DFT results

With TASK on r²SCAN geometries, we obtain for Sn-substituted SiGe (F-43m, 0.926% Sn occupancy on the Si site, 2.2×10²⁰ cm⁻³) (ordered alloy, periodic array of neutral dopants, at the undoped r2SCAN lattice, no spin-orbit coupling) (remark: not checked against measurements) a change in VBM energy due to doping, with the host atom cores as reference of 0.010 eV, a retained spectral weight at the valence band maximum (VBM) of 99 %, a Sn contribution to the valence band maximum of 0.9 %, a host-core-aligned shift of the conduction band minimum (CBM) with doping of 0.000 eV, an unfolded weight at the conduction band edge Ec of 100 % and a percentage contribution of tin to the conduction band minimum (CBM) of 0.6 %. With r2SCAN, we obtain for Si (Fd-3m) with Sn on 3.12% of the Si sites (1.5×10²¹ cm⁻³) (periodic array of neutral dopants, at the undoped r2SCAN lattice, no spin-orbit coupling) (remark: not checked against measurements) a change in VBM energy due to doping, with the host atom cores as reference of 0.065 eV, a retained spectral weight at the valence band maximum (VBM) of 96 %, a Sn contribution to the valence band maximum of 8.0 %, a host-core-aligned shift of the conduction band minimum (CBM) with doping of 0.002 eV, an unfolded weight at the conduction band edge Ec of 98 % and a percentage contribution of tin to the conduction band minimum (CBM) of 4.8 %. Calculations on hydrogen-doped β-Ga2O3 (C2/m) at a doping level of 6.3×10²⁰ cm⁻³ (1.11% of the oxygen sites) (periodic array of neutral dopants, site beside 3 Ga (1 of them tetrahedral), at the undoped r2SCAN lattice, site symmetry m, no spin-orbit coupling) with r2SCAN (remark: not checked against measurements; another form is close in energy, and other methods may prefer it) yield a change in VBM energy due to doping, with the host atom cores as reference of -0.018 eV, a retained spectral weight at the valence band maximum (VBM) of 95 %, a H contribution to the valence band maximum of 0.0 %, a host-core-aligned shift of the conduction band minimum (CBM) with doping of 0.063 eV, an unfolded weight at the conduction band edge Ec of 97 % and a percentage contribution of hydrogen to the conduction band minimum (CBM) of 0.8 %. With LAK on r²SCAN geometries, we obtain for Sn-substituted GaAs (F-43m, 3.12% Sn occupancy on the Ga site, 6.9×10²⁰ cm⁻³) (periodic array of neutral dopants, at the undoped r2SCAN lattice, no spin-orbit coupling) (remark: not checked against measurements) a change in VBM energy due to doping, with the host atom cores as reference of -0.041 eV, a retained spectral weight at the valence band maximum (VBM) of 100 %, a Sn contribution to the valence band maximum of 0.9 %, a host-core-aligned shift of the conduction band minimum (CBM) with doping of -0.093 eV, an unfolded weight at the conduction band edge Ec of 86 % and a percentage contribution of tin to the conduction band minimum (CBM) of 6.3 %.